| formula | symmetry | experiment | method | remark | result |
|---|---|---|---|---|---|
| KRb4AuO2Te | P4/mmm | - | HSE06 hybrid DFT | - | shear modulus (Hill average) 9.94 GPa; Young's modulus (Hill average) 25.82 GPa; elastic constant C11 38.04 GPa; elastic constant C12 7.62 GPa; elastic constant C13 14.22 GPa; elastic constant C33 47.92 GPa |
| CaSn₃GeO₉ | C2 | - | MACE-MPA-0 (machine-learned potential) | - | shear modulus (Hill average) 24.80 GPa; Young's modulus (Hill average) 68.03 GPa; highest zone-centre vibration of the computed cell 730.2 cm⁻¹; energy of mixing from CaGe4O9 and CaSn4O9 in the C2 structure 55.23 meV/atom; Poisson's ratio (Hill average) 0.372; longitudinal speed of sound in a polycrystal 4.967 km/s |
| CaRuNiSi2 | I-4m2 | - | MACE-MPA-0 (machine-learned potential) | - | shear modulus (Hill average) 56.46 GPa; Young's modulus (Hill average) 144.3 GPa; elastic constant C11 180.9 GPa; elastic constant C12 69.32 GPa; elastic constant C13 78.18 GPa; elastic constant C33 162.4 GPa |
| Sc6RuCo | I4/mmm | - | r2SCAN meta-GGA | doubtful | shear modulus (Hill average) 38.72 GPa; Young's modulus (Hill average) 98.89 GPa; elastic constant C11 122.3 GPa; elastic constant C12 64.04 GPa; elastic constant C13 52.70 GPa; elastic constant C33 92.42 GPa |
| Ag3SiTe4 | I-42m | - | MACE-MPA-0 (machine-learned potential) | - | shear modulus (Hill average) 9.24 GPa; Young's modulus (Hill average) 25.39 GPa; elastic constant C11 40.24 GPa; elastic constant C12 29.30 GPa; elastic constant C13 30.27 GPa; elastic constant C33 41.82 GPa |
| melilite-type Sr₂CdGe₂OS₆ | - | - | DFT (PBEsol) | - | shear modulus (Hill average) 18.48 GPa; Young's modulus (Hill average) 48.69 GPa; elastic constant C11 72.46 GPa; elastic constant C12 36.08 GPa; elastic constant C13 26.01 GPa; elastic constant C33 78.07 GPa |
| Ta5Ru | Cmmm | - | PET-MAD-S 1.6 (machine-learned potential) | - | shear modulus (Hill average) 73.43 GPa; Young's modulus (Hill average) 192.1 GPa; Poisson's ratio (Hill average) 0.308; longitudinal speed of sound in a polycrystal 4.039 km/s; transverse speed of sound in a polycrystal 2.127 km/s; elastic Debye temperature 274.6 K |
| MgLa₂FeSeS₅ | P1 | - | MACE-MPA-0 (machine-learned potential) | - | shear modulus (Hill average) 15.81 GPa; Young's modulus (Hill average) 43.54 GPa; highest zone-centre vibration of the computed cell 339.2 cm⁻¹; energy of mixing from MgLa2FeS6 and MgLa2FeSe6 in the R-3 structure -7.924 meV/atom; Poisson's ratio (Hill average) 0.377; longitudinal speed of sound in a polycrystal 4.151 km/s |
| NaCaNi₄In₄ | P1̄ | - | PET-OMat-S (machine-learned potential) | - | shear modulus (Hill average) 21.82 GPa; Young's modulus (Hill average) 58.18 GPa; highest zone-centre vibration of the computed cell 245.8 cm⁻¹; energy of mixing from NaNi2In2 and CaNi2In2 in the C2/m structure -0.572 meV/atom; Poisson's ratio (Hill average) 0.333; longitudinal speed of sound in a polycrystal 3.764 km/s |
| InGa₅Al₄P₆Sb₄ | C2 | - | SevenNet-0+D3(BJ) (machine-learned potential) | - | shear modulus (Hill average) 22.67 GPa; Young's modulus (Hill average) 61.08 GPa; highest zone-centre vibration of the computed cell 384.2 cm⁻¹; energy of mixing from In3Al2P3Sb2 and Ga3Al2P3Sb2 in the Imm2 structure 2.170 meV/atom; Poisson's ratio (Hill average) 0.347; Vickers hardness (empirical estimate) 3.424 GPa |
| GaAl₂B₂As₅ | R3m | - | DFT (PBEsol) | - | shear modulus (Hill average) 52.15 GPa; Young's modulus (Hill average) 130.2 GPa; elastic constant C11 155.3 GPa; elastic constant C12 45.31 GPa; elastic constant C13 43.61 GPa |
| PtSnTe | Pca2₁ | - | PET-OMAD-S (machine-learned potential) | - | shear modulus (Hill average) 44.36 GPa; Young's modulus (Hill average) 116.2 GPa; Poisson's ratio (Hill average) 0.310; longitudinal speed of sound in a polycrystal 3.884 km/s; transverse speed of sound in a polycrystal 2.039 km/s; elastic Debye temperature 239.1 K |
| Ca₂Bi₃ | C2/m | - | PET-OMat-S (machine-learned potential) | - | shear modulus (Hill average) 15.44 GPa; Young's modulus (Hill average) 40.78 GPa; Poisson's ratio (Hill average) 0.321; longitudinal speed of sound in a polycrystal 2.871 km/s; transverse speed of sound in a polycrystal 1.475 km/s; elastic Debye temperature 153.2 K |
| PbCdSn₂Te₄ | Pmmm | - | PET-OMat-S (machine-learned potential) | - | shear modulus (Hill average) 19.22 GPa; Young's modulus (Hill average) 49.95 GPa; highest zone-centre vibration of the computed cell 109.3 cm⁻¹; Poisson's ratio (Hill average) 0.300; longitudinal speed of sound in a polycrystal 3.137 km/s; transverse speed of sound in a polycrystal 1.678 km/s |
| TiV₅ | P2/m | - | PET-OMAD-S (machine-learned potential) | - | shear modulus (Hill average) 21.31 GPa; Young's modulus (Hill average) 61.04 GPa; Poisson's ratio (Hill average) 0.432; longitudinal speed of sound in a polycrystal 5.354 km/s; transverse speed of sound in a polycrystal 1.852 km/s; elastic Debye temperature 263.4 K |
| CuInS₂ | Pna2₁ | CuInS2 (I-42d): Debye temperature = 264 K (bulk) | PET-OMat-S (machine-learned potential) | - | shear modulus (Hill average) 24.75 GPa; Young's modulus (Hill average) 65.78 GPa; Poisson's ratio (Hill average) 0.329; longitudinal speed of sound in a polycrystal 4.578 km/s; transverse speed of sound in a polycrystal 2.311 km/s; elastic Debye temperature 276.5 K |